* HfCuGe in I4/mmm: DFT (PBEsol) resistivity anisotropy ρ_max/ρ_min 1.28, intrinsic (phonon-limited) resistivity along the easy transport direction at room temperature 11.20 uOhm cm, resistivity of a square wire of width 8 nm at room temperature 29.1 uOhm cm, Drude relaxation time at room temperature 22.2 fs, Drude plasma frequency ω_p from PBEsol 4.27 eV, electron-phonon resistivity at 77 K in the Ziman approximation 1.88 uOhm cm